Relaxed structures from a DFT study of interstitial Zn at the Ga core of the Frank partial of vacancy type in GaAs (F-43m)

They can include metastable forms and reference structures, such as a clean host or a free molecule. Learned potentials proposed many of the starting structures, and made any amorphous part.

The defect in the dipole's cell (As308Ga308Zn, charge +2), relaxed in r2SCAN:
617
Lattice="21.3215 -21.2769 -1.8854 20.0624 21.2769 1.9412 0 0 16.0337" pbc="T T T"
Ga 29.573 -1.674 -0.108
As 23.967 -11.876 0.048
Ga 26.285 -11.051 0.024
As 26.286 -8.591 0.029
Ga 21.697 -7.752 0.05
Ga 28.533 -7.639 -0.007
Ga 7.865 -6.64 0.044
As 21.705 -5.304 0.049
As 28.513 -5.226 0.01
Ga 24.004 -4.543 0.035
As 7.915 -4.171 0.032
Ga 30.533 -3.878 0.015
Ga 10.277 -3.617 -0.032
Ga 3.36 -2.956 0.03
As 24.113 -2.107 0.037
Ga 26.363 -1.19 -0.013
As 3.504 -0.471 0.042
As 37.731 -0.342 0.048
As 19.117 -18.333 0.092
Ga 21.505 -17.575 0.094
As 21.587 -15.113 0.072
Ga 23.944 -14.34 0.058
Ga 16.957 -14.088 0.077
As 17.004 -11.626 0.07
Ga 19.349 -10.942 0.064
Ga 12.429 -10.399 0.078
As 19.377 -8.492 0.061
As 12.444 -7.945 0.089
Ga 14.811 -7.385 0.057
As 33.053 -7.406 0.053
Ga 35.273 -6.236 0.059
As 14.843 -4.954 0.057
Ga 17.185 -4.321 0.06
As 35.274 -3.709 0.06
Ga 37.648 -2.835 0.059
As 17.236 -1.903 0.078
Ga 19.546 -1.163 0.05
Ga 12.697 -0.59 0.094
Ga 14.952 2.122 0.215
As 12.598 1.742 0.87
Ga 9.47 7.566 1.787
As 7.361 6.182 1.937
As 14.091 7.665 1.914
As 9.531 10.033 1.877
As 16.307 11.036 1.945
Ga 11.67 11.355 1.926
Ga 27.46 -14.299 2.034
As 27.469 -11.794 2.038
Ga 29.679 -10.639 2.018
As 29.744 -8.16 2.03
Ga 25.136 -7.791 2.038
As 25.126 -5.341 2.041
Ga 20.589 -4.451 2.05
Ga 27.383 -4.455 2.008
As 4.507 -3.836 2.032
Ga 6.896 -3.167 2.034
As 20.658 -2.015 2.043
As 27.657 -2.033 2
Ga 22.949 -1.239 2.023
As 7.176 -0.654 2.023
As 34.107 -0.26 2.038
Ga 4.82 0.317 2.021
Ga 31.937 1.051 2.034
As 22.986 1.184 2.037
Ga 25.291 1.964 2.034
As 4.973 2.818 2.01
As 32.178 3.517 2.012
Ga 7.379 3.602 2.017
Ga 34.566 4.056 2.022
As 25.303 4.365 2.019
As 18.537 4.53 2.041
Ga 27.651 4.921 2.028
Ga 20.825 5.308 2.023
As 34.662 6.536 2.013
As 27.729 7.354 2.009
As 20.846 7.746 1.992
Ga 30.104 7.868 2.011
Ga 23.161 8.481 1.997
Ga 16.337 8.592 1.959
As 30.124 10.323 2.001
As 23.189 10.924 1.983
Ga 25.529 11.603 1.991
Ga 18.615 11.872 1.962
As 25.564 14.05 1.979
As 18.638 14.328 1.953
Ga 20.981 15.107 1.965
As 21.049 17.567 1.958
As 22.688 -18.404 2.102
Ga 17.954 -17.48 2.096
As 25.12 -15.149 2.066
As 18.067 -15.004 2.081
Ga 20.429 -14.276 2.078
As 20.476 -11.813 2.067
As 13.544 -11.335 2.071
Ga 22.811 -11.053 2.055
Ga 15.895 -10.714 2.073
As 22.83 -8.595 2.051
As 15.916 -8.265 2.073
As 8.958 -7.567 2.055
Ga 18.26 -7.621 2.064
Ga 11.307 -6.961 2.063
Ga 31.843 -6.764 2.062
As 18.281 -5.184 2.065
As 11.323 -4.478 2.069
As 31.852 -4.15 2.068
Ga 13.73 -4.11 2.064
Ga 34.078 -2.858 2.056
As 13.705 -1.715 2.071
Ga 16.08 -1.069 2.075
Ga 38.972 0.467 2.05
As 16.255 1.322 2.089
Ga 18.521 2.1 2.057
Ga 13.992 5.269 2.118
As 11.569 4.747 2.534
Zn 29.706 -1.62 3.262
As 12.745 1.502 3.384
As 10.851 6.884 3.66
Ga 26.287 -1.25 3.95
Ga 12.899 8.276 3.898
As 12.899 10.711 3.912
Ga 15.136 11.778 3.949
As 15.154 14.258 3.939
As 17.513 17.605 3.945
As 19.982 20.881 3.949
Ga 26.274 -11.05 4.044
As 26.277 -8.585 4.047
As 12.445 -7.937 4.044
Ga 28.51 -7.593 4.032
As 33.089 -7.477 4.015
Ga 23.97 -4.544 4.031
As 35.301 -3.726 4.033
Ga 3.36 -2.959 4.028
As 24.035 -2.112 4.021
Ga 19.547 -1.16 4.05
As 3.509 -0.475 4
Ga 1.175 0.4 3.996
As 30.6 0.459 4.027
Ga 35.4 0.54 4.037
As 26.402 1.125 4.029
Ga 21.856 2.024 4.045
Ga 15.039 2.121 4.024
As 8.556 2.611 4.044
As 35.632 3.063 4.034
Ga 3.756 3.65 3.996
As 28.742 4.072 4.042
As 21.914 4.456 4.034
Ga 31.123 4.475 4.038
Ga 24.221 5.191 4.043
Ga 17.429 5.354 4.042
As 31.211 6.932 4.021
Ga 33.574 7.484 4.021
As 24.274 7.62 4.002
As 17.437 7.788 3.984
Ga 26.613 8.271 3.991
Ga 19.734 8.591 3.996
As 26.643 10.705 3.988
As 19.748 11.039 3.974
Ga 29.015 11.251 4.001
Ga 22.076 11.799 3.983
As 22.121 14.255 3.972
Ga 24.475 14.968 3.983
Ga 17.476 15.136 3.955
Ga 19.885 18.405 3.956
As 19.119 -18.335 4.103
Ga 21.507 -17.579 4.107
As 21.585 -15.117 4.085
Ga 23.941 -14.345 4.073
Ga 16.945 -14.106 4.083
As 23.96 -11.879 4.062
As 16.995 -11.642 4.074
Ga 19.341 -10.953 4.071
Ga 12.434 -10.39 4.06
As 19.367 -8.503 4.067
Ga 21.686 -7.763 4.054
Ga 14.808 -7.367 4.083
Ga 7.858 -6.636 4.059
Ga 35.288 -6.257 4.051
As 21.682 -5.318 4.052
As 28.474 -5.175 4.052
As 14.832 -4.931 4.091
Ga 17.18 -4.321 4.073
As 7.9 -4.164 4.062
Ga 30.58 -3.959 4.15
Ga 37.665 -2.837 4.06
As 17.238 -1.902 4.063
Ga 12.707 -0.784 4.132
As 37.734 -0.343 4.055
Ga 8.25 0.109 4.146
As 19.559 1.269 4.088
As 15.167 4.516 4.082
Ga 10.268 -3.641 4.175
Ga 11.027 3.091 4.248
As 10.353 -1.223 4.814
Ga 28.636 1.764 4.776
Ga 29.765 -2.103 5.797
Ga 9.56 7.31 5.784
As 9.6 9.866 5.829
As 7.349 6.14 5.899
As 13.993 7.535 5.937
Ga 11.686 11.292 5.906
Ga 27.494 -14.325 6.046
As 27.484 -11.817 6.035
Ga 29.711 -10.702 5.955
As 29.767 -8.222 6.001
Ga 25.113 -7.804 6.049
Ga 31.922 -6.926 6.046
As 25.057 -5.359 6.049
Ga 27.281 -4.448 6.041
As 4.471 -3.85 6.042
As 27.331 -2.013 6.035
Ga 22.946 -1.254 6.049
Ga 4.671 0.337 6.03
Ga 31.994 0.855 6.046
As 22.943 1.169 6.045
Ga 25.226 1.898 6.029
As 4.956 2.819 6
As 32.159 3.399 6.032
Ga 7.379 3.592 6.017
Ga 34.536 4.025 6.037
As 25.346 4.327 6.024
Ga 27.678 5.037 6.02
Ga 20.805 5.298 6.038
As 34.647 6.511 6.027
As 27.714 7.437 6.011
As 20.856 7.739 5.996
Ga 30.106 7.882 6.016
Ga 16.25 8.523 5.979
Ga 23.168 8.484 6.001
As 30.13 10.334 6.008
As 23.188 10.924 5.988
As 16.282 10.988 5.961
Ga 25.533 11.584 5.996
Ga 18.594 11.849 5.974
As 25.562 14.037 5.99
As 18.629 14.312 5.964
Ga 20.974 15.099 5.972
As 21.048 17.561 5.962
As 22.699 -18.404 6.115
Ga 17.951 -17.48 6.103
As 25.138 -15.151 6.075
As 18.062 -15.005 6.09
Ga 20.422 -14.278 6.085
As 20.469 -11.817 6.076
As 13.533 -11.315 6.077
Ga 22.8 -11.058 6.065
Ga 15.894 -10.728 6.078
As 22.811 -8.603 6.062
As 15.917 -8.284 6.075
As 8.972 -7.574 6.06
Ga 18.259 -7.627 6.073
Ga 11.356 -7.09 6.076
As 18.278 -5.192 6.075
As 11.408 -4.663 6.082
Ga 20.587 -4.458 6.062
As 32.033 -4.418 6.05
Ga 13.741 -4.007 6.099
Ga 6.838 -3.168 6.064
Ga 34.164 -2.931 6.059
As 20.643 -2.025 6.064
As 13.853 -1.563 6.14
Ga 16.199 -1.025 6.084
As 6.927 -0.638 6.082
As 34.176 -0.335 6.055
Ga 38.983 0.463 6.061
As 16.053 1.377 6.13
Ga 18.384 2.117 6.076
As 18.505 4.542 6.066
Ga 13.896 5.084 6.069
As 12.109 3.44 6.378
As 10.383 -1.187 7.34
Ga 28.611 1.792 7.268
As 10.709 6.86 7.842
Ga 12.825 8.207 7.933
As 12.869 10.677 7.932
Ga 26.287 -11.05 8.043
As 26.287 -8.587 8.043
Ga 28.536 -7.631 8.013
As 28.495 -5.203 8.006
As 7.915 -4.17 8.048
Ga 30.6 -3.987 7.96
Ga 10.278 -3.617 7.984
Ga 3.36 -2.956 8.047
Ga 8.335 0.203 7.962
Ga 1.173 0.401 8.037
As 26.394 1.141 8.04
As 19.565 1.265 8.05
Ga 21.86 2.024 8.05
As 8.588 2.817 8.045
As 35.631 3.058 8.042
Ga 3.776 3.649 8.005
As 28.74 4.091 8.011
As 21.921 4.455 8.036
Ga 31.125 4.477 8.019
Ga 24.225 5.192 8.006
As 31.211 6.934 8.018
Ga 33.571 7.498 8.024
As 24.271 7.62 8.008
As 17.445 7.787 7.98
Ga 26.612 8.266 8.028
Ga 19.74 8.589 7.99
As 26.64 10.7 8.01
As 19.749 11.036 7.98
Ga 29.009 11.249 8.009
Ga 15.11 11.764 7.956
Ga 22.075 11.795 7.989
As 22.112 14.248 7.98
As 15.142 14.253 7.951
Ga 24.463 14.958 7.987
Ga 17.47 15.135 7.964
As 17.513 17.606 7.957
Ga 19.891 18.407 7.966
As 20.008 20.884 7.957
As 19.117 -18.334 8.11
Ga 21.505 -17.575 8.111
As 21.587 -15.113 8.089
Ga 23.944 -14.34 8.076
Ga 16.955 -14.091 8.095
As 23.968 -11.876 8.064
As 17.001 -11.629 8.087
Ga 19.345 -10.947 8.081
Ga 12.429 -10.399 8.094
As 19.369 -8.498 8.079
As 12.444 -7.945 8.105
Ga 21.687 -7.758 8.07
As 33.093 -7.483 8.08
Ga 14.81 -7.386 8.075
Ga 7.865 -6.639 8.059
Ga 35.29 -6.261 8.076
As 21.682 -5.313 8.072
As 14.842 -4.955 8.076
Ga 23.97 -4.541 8.068
Ga 17.184 -4.322 8.082
As 35.305 -3.729 8.087
Ga 37.668 -2.839 8.079
As 24.039 -2.109 8.076
As 17.237 -1.903 8.104
Ga 19.547 -1.164 8.083
Ga 26.285 -1.232 8.109
Ga 12.7 -0.591 8.11
As 3.504 -0.472 8.059
As 37.735 -0.346 8.07
As 30.594 0.533 8.088
Ga 35.4 0.536 8.07
As 15.11 4.529 8.113
Ga 17.385 5.357 8.076
Ga 14.953 2.125 8.231
Ga 10.73 4.345 8.161
Ga 29.711 -1.663 8.417
As 12.6 1.741 8.887
Ga 9.472 7.554 9.803
As 14.089 7.666 9.938
As 9.534 10.016 9.893
Ga 11.691 11.301 9.947
Ga 27.46 -14.3 10.05
Ga 29.68 -10.642 10.027
As 29.746 -8.165 10.042
Ga 31.858 -6.794 10.043
As 25.146 -5.323 10.047
Ga 27.409 -4.423 10.033
As 31.878 -4.207 10.043
As 4.507 -3.836 10.05
As 27.752 -1.989 10.012
As 7.176 -0.654 10.039
Ga 4.82 0.316 10.037
Ga 25.285 1.973 10.038
As 4.973 2.817 10.027
Ga 7.379 3.599 10.034
Ga 34.567 4.054 10.046
As 25.3 4.372 10.037
Ga 27.649 4.923 10.03
Ga 20.823 5.31 10.039
As 7.361 6.177 9.954
As 34.661 6.534 10.031
As 27.729 7.355 10.018
As 20.844 7.748 10.007
Ga 30.104 7.869 10.022
Ga 23.159 8.482 10.009
Ga 16.336 8.591 9.978
As 30.124 10.323 10.014
As 23.188 10.924 9.997
As 16.306 11.035 9.965
Ga 25.528 11.603 10.003
Ga 18.614 11.871 9.98
As 25.563 14.05 9.994
As 18.639 14.327 9.972
Ga 20.982 15.107 9.983
As 21.05 17.566 9.977
As 22.688 -18.404 10.12
Ga 17.957 -17.477 10.114
As 25.121 -15.149 10.083
As 18.07 -15.001 10.098
Ga 20.432 -14.272 10.094
As 20.48 -11.809 10.084
As 27.469 -11.794 10.055
As 13.549 -11.325 10.088
Ga 22.815 -11.047 10.071
Ga 15.901 -10.708 10.091
As 22.837 -8.587 10.067
As 15.919 -8.259 10.091
Ga 25.145 -7.778 10.051
As 8.959 -7.564 10.071
Ga 18.263 -7.618 10.084
Ga 11.308 -6.96 10.08
As 18.283 -5.182 10.089
As 11.323 -4.477 10.086
Ga 20.591 -4.449 10.078
Ga 13.73 -4.11 10.082
Ga 6.896 -3.168 10.05
Ga 34.081 -2.877 10.064
As 20.66 -2.013 10.087
As 13.704 -1.714 10.09
Ga 22.95 -1.236 10.072
Ga 16.078 -1.066 10.097
As 34.104 -0.27 10.068
Ga 38.973 0.466 10.073
Ga 31.941 1.05 10.098
As 22.983 1.187 10.06
As 16.254 1.326 10.108
Ga 18.52 2.103 10.076
As 32.18 3.516 10.053
As 18.535 4.532 10.058
Ga 13.992 5.27 10.138
As 11.57 4.744 10.552
As 12.745 1.502 11.401
As 10.851 6.88 11.68
Ga 12.899 8.271 11.93
Ga 28.507 -7.6 12.047
As 33.068 -7.435 12.049
As 28.5 -5.196 12.048
Ga 3.36 -2.96 12.047
As 24.122 -2.11 12.046
As 3.51 -0.476 12.017
Ga 1.176 0.4 12.014
As 26.419 1.19 12.049
Ga 15.038 2.124 12.043
Ga 3.757 3.65 12.012
As 31.217 6.958 12.037
Ga 33.582 7.495 12.038
As 24.273 7.628 12.016
As 17.436 7.79 12.003
Ga 26.613 8.277 12.001
Ga 19.734 8.593 12.013
As 12.902 10.704 11.953
As 26.644 10.71 12.001
As 19.747 11.04 11.992
Ga 29.016 11.255 12.015
Ga 15.138 11.775 11.973
Ga 22.076 11.799 11.999
As 15.156 14.256 11.968
As 22.121 14.255 11.99
Ga 24.476 14.967 12
Ga 17.477 15.135 11.976
As 17.514 17.604 11.972
Ga 19.885 18.405 11.978
As 19.982 20.88 11.968
As 19.121 -18.334 12.12
Ga 21.508 -17.578 12.124
As 21.587 -15.115 12.102
Ga 23.942 -14.343 12.091
Ga 16.954 -14.094 12.1
As 23.961 -11.877 12.079
As 17.005 -11.631 12.091
Ga 26.273 -11.049 12.061
Ga 19.35 -10.943 12.088
Ga 12.438 -10.382 12.077
As 26.277 -8.586 12.06
As 19.38 -8.492 12.084
As 12.448 -7.93 12.061
Ga 21.702 -7.751 12.073
Ga 14.811 -7.363 12.101
Ga 7.859 -6.636 12.076
Ga 35.279 -6.242 12.071
As 21.713 -5.304 12.072
As 14.834 -4.927 12.11
Ga 24.015 -4.546 12.058
Ga 17.182 -4.317 12.093
As 7.9 -4.164 12.08
Ga 30.542 -3.884 12.065
As 35.28 -3.714 12.066
Ga 37.65 -2.835 12.081
As 17.236 -1.898 12.086
Ga 29.563 -1.681 12.13
Ga 19.544 -1.155 12.079
Ga 26.366 -1.174 12.092
Ga 12.704 -0.784 12.148
As 37.729 -0.341 12.075
As 30.555 0.511 12.069
Ga 35.394 0.543 12.068
As 19.559 1.274 12.107
Ga 21.856 2.03 12.065
As 8.556 2.611 12.062
As 35.635 3.067 12.054
As 28.747 4.132 12.059
As 15.166 4.519 12.102
As 21.913 4.461 12.052
Ga 31.131 4.51 12.063
Ga 24.218 5.202 12.058
Ga 17.429 5.357 12.06
Ga 10.267 -3.641 12.192
Ga 8.248 0.109 12.164
Ga 11.027 3.091 12.266
As 10.351 -1.222 12.831
Ga 28.634 1.849 12.822
Ga 9.559 7.317 13.801
As 9.598 9.876 13.846
As 7.349 6.143 13.916
Ga 11.673 11.321 13.932
Ga 29.714 -10.683 13.971
As 29.779 -8.2 14.015
As 27.735 -1.961 14.044
Ga 4.671 0.338 14.047
As 4.957 2.82 14.016
As 32.169 3.441 14.05
Ga 7.379 3.594 14.034
As 25.347 4.354 14.041
Ga 27.676 5.074 14.041
As 34.658 6.527 14.044
As 13.994 7.536 13.966
As 27.714 7.467 14.028
As 20.857 7.742 14.013
Ga 30.108 7.901 14.033
Ga 16.251 8.525 14
Ga 23.169 8.487 14.019
As 30.134 10.348 14.024
As 23.19 10.926 14.006
As 16.283 10.99 13.985
Ga 25.535 11.584 14.013
Ga 18.595 11.849 13.994
As 25.563 14.037 14.007
As 18.628 14.312 13.985
Ga 20.974 15.098 13.991
As 21.048 17.56 13.983
As 22.7 -18.403 14.132
Ga 17.955 -17.474 14.119
As 25.139 -15.149 14.091
As 18.068 -14.998 14.107
Ga 20.428 -14.27 14.102
Ga 27.495 -14.319 14.063
As 20.478 -11.807 14.093
As 27.488 -11.81 14.051
As 13.54 -11.304 14.095
Ga 22.811 -11.044 14.082
Ga 15.901 -10.719 14.095
As 22.835 -8.584 14.079
As 15.925 -8.276 14.092
Ga 25.141 -7.773 14.065
As 8.972 -7.571 14.079
Ga 18.268 -7.62 14.089
Ga 11.356 -7.089 14.094
Ga 31.883 -6.783 14.055
As 25.143 -5.318 14.066
As 18.291 -5.185 14.09
As 11.407 -4.662 14.1
Ga 20.603 -4.453 14.077
Ga 27.395 -4.4 14.054
As 31.904 -4.259 14.062
Ga 13.74 -4.006 14.116
As 4.472 -3.851 14.059
Ga 6.838 -3.168 14.081
Ga 34.087 -2.912 14.075
As 20.673 -2.019 14.076
Ga 22.987 -1.25 14.064
Ga 16.191 -1.024 14.1
As 6.926 -0.638 14.1
As 34.141 -0.306 14.071
Ga 38.983 0.464 14.078
Ga 31.958 0.915 14.07
As 22.952 1.175 14.061
As 16.052 1.379 14.148
Ga 25.226 1.93 14.053
Ga 18.383 2.121 14.094
Ga 34.545 4.045 14.053
As 18.506 4.545 14.084
Ga 13.897 5.085 14.093
Ga 20.805 5.302 14.056
As 13.847 -1.561 14.158
As 12.105 3.448 14.397
Ga 28.629 1.848 15.292
As 10.38 -1.187 15.358
As 10.706 6.871 15.86
Ga 8.334 0.204 15.98
As 26.413 1.179 16.049
Ga 3.776 3.651 16.022
As 28.744 4.138 16.03
Ga 31.13 4.51 16.031
Ga 24.225 5.198 16.03
As 31.217 6.96 16.035
Ga 33.579 7.511 16.042
As 24.271 7.625 16.029
As 17.449 7.787 15.998
Ga 12.818 8.224 15.954
Ga 19.743 8.589 16.008
As 12.859 10.702 15.956
As 26.64 10.704 16.031
As 19.751 11.036 15.998
Ga 29.01 11.252 16.029
Ga 15.106 11.775 15.975
Ga 22.077 11.794 16.008
As 22.114 14.248 15.998
As 15.132 14.263 15.972
Ga 24.464 14.957 16.005
Ga 17.463 15.137 15.982
As 17.504 17.608 15.975
Ga 19.885 18.408 15.983
As 20.008 20.884 15.974
Ga 1.174 0.402 16.053
As 30.552 0.521 16.071
Ga 35.397 0.544 16.071
As 19.567 1.266 16.063
Ga 21.862 2.025 16.066
As 8.588 2.82 16.062
As 35.635 3.067 16.055
As 15.113 4.525 16.131
As 21.922 4.457 16.052
Ga 17.387 5.357 16.095
Ga 26.612 8.272 16.053
Ga 10.728 4.354 16.179
